DFT results

When Ba4PBr5 in Immm is calculated with DD-r²SCANH, the calculated band gap is 3.2 eV.
We ran GGA-PBEsol on Pd2La3Si2N3 in I4/mmm, No. 139 and found that its density of states within about 0.4 eV of the Fermi level is 0.338 states/eV per atom.
When a neutral Sc vacancy in Sc3SnO in Pm-3m (35-atom cell, from the pure elements) is calculated with GGA-PBEsol, the formation energy is 0.5 eV.
When Y3CBi in P6_3/mmc, No. 194 is calculated with LDA, the density of states within about 0.2 eV of the Fermi level is 1.091 states/eV per atom.
We ran GGA-PBEsol on a substitutional yttrium impurity at the niobium site (Y_Nb) in Nb3Te in Pm-3n, No. 223 (substituted fraction x = 1/24) and found that its density of states within about 0.4 eV of the Fermi level is 0.523 states/eV per atom.
When Ga3V5 in I-4m2, No. 119 is calculated with GGA-PBEsol, the density of states within about 0.2 eV of the Fermi level is 0.653 states/eV per atom, the shear modulus (Hill average) is 57.44 GPa, the Young's modulus (Hill average) is 155.1 GPa, the elastic constant C11 is 209.6 GPa, the elastic constant C12 is 189.4 GPa and the elastic constant C13 is 127.3 GPa.
When ZnMgBa2Ge2 in C2/m, No. 12 is calculated with r²SCAN, the mean distance from Zn to its 3 nearest neighbours is 2.604 Å and the mean distance from Mg to its 3 nearest neighbours is 2.687 Å.
When a neutral Mn-on-Ca antisite in a sheet of Ca2MnBr6 (27-atom cell) is calculated with r²SCAN, the net spin moment of the cell is 20 μB and the largest spin moment on one atom is 4.641 μB.
We ran r²SCAN+D3(BJ) on a substitutional titanium impurity at the scandium site (Ti_Sc) in a sheet of ScSe2 (substituted fraction x = 1/12) and found that its calculated widest gap near the Fermi level is 0.664 eV and its calculated gap between filled and empty levels is 0.664 eV.
When a (0 1 0)-oriented surface of Mo2ZrB4 in Immm, No. 71 (film thickness 8.2 Å) is calculated with r²SCAN+D3(BJ)-ATM, the work function is 4.5 eV.
When the (110) surface of Ta4NbW in P4/mmm (4.6 Å film) is calculated with r²SCAN, the mean distance to the nearest neighbour is 2.664 Å, the distance between the film's outermost nuclei is 2.344 Å and the shortest distance between two atoms is 2.620 Å.
We ran r²SCAN-L on a substitutional titanium impurity at the tantalum site (Ti_Ta) (next to 2 Ir and 6 W) in IrW3Ta4 in Pmmm, No. 47 (substituted fraction x = 1/16) and found that its density of states within about 0.4 eV of the Fermi level is 0.542 states/eV per atom.
We ran sX-LDA on a (1 1 0)-oriented surface of ULi4O5 in I4/m, No. 87 (film thickness 4.7 Å) and found that its calculated band gap is 3.8 eV.
When a neutral vacant sulfur site (Va_S) in FeRbS2O8 in P-3, No. 147 (supercell of 36 atoms) is calculated with PBEsol+U (remark: not the ground state), the net spin moment of the cell is 15 μB and the largest spin moment on one atom is 4.273 μB.
When a (1 0 0)-oriented surface of RuK2Cl4Br2 in I4/mmm, No. 139 (film thickness 10.4 Å) is calculated with GGA-PBEsol, the work function is 5.9 eV.
When Cu substituting for Fe (13-fold site) in Fe4Co2SnSi in P-4m2 (1 in 16) is calculated with r²SCAN, the substitution energy is 0.1 eV.